Computed values

We ran DFT-r2SCAN on Rb4PtAsP [C2/m, No. 12] and found that its nearest-neighbor distance averaged over As atoms is 2.357 Å and its nearest-neighbor distance averaged over P atoms is 2.221 Å. We ran DFT-HSE06 on In2Al2BAs5 [Cm, No. 8] and found that its nearest-neighbor distance averaged over As atoms is 2.269 Å.